Task: estimate the PBEsol on rescaled r²SCAN geometries result for the W-O pair (W on Cu's site and interstitial O) in Cu [Fm-3m] (108-site supercell) (remark: not checked against measurements; only an order of magnitude, with no vibrational entropy).
Answer: log10 of the equilibrium pairing constant (the pairs' concentration over the product of the lone atoms', all per host atom, in dilute solution at 100 °C) 10.2 and log10 of the equilibrium pairing constant (the pairs' concentration over the product of the lone atoms', all per host atom, in dilute solution at 400 °C) 6.0